First-principles data

SnF3 [Pm-3m] was studied in PBE, where its average volume per atom equals 20.2 Å3/atom.
Within r2SCAN, ZnCuLi$_{4}$O$_{4}$ [Pmm2] is found to have an average volume per atom of 9.6 Å3/atom.
CrNiS$_{2}$ [R3m] was studied in r2SCAN, where its average volume per atom equals 15.6 Å3/atom.
TiMnO$_{4}$ [I4$_{1}$/a] was studied in r2SCAN+U, where its average volume per atom equals 9.9 Å3/atom.